Ba2LaIn2Sb4 (space group C2/m) was studied in r2SCAN+rVV10, where its formation energy from the elements equals -0.94 eV/atom.

Ag1 Ca1 O6 Se2 (space group No. 15) was studied in DFT (r2SCAN), where its formation energy from the elements equals -1.27 eV/atom.

Within r2SCAN+U+rVV10, As2 Mo1 O7 (space group No. 14) is found to have a formation energy from the elements of -1.54 eV/atom.

Within DFT (r2SCAN), Ni10 Si2 Y1 (space group No. 129) is found to have a formation energy from the elements of -0.41 eV/atom.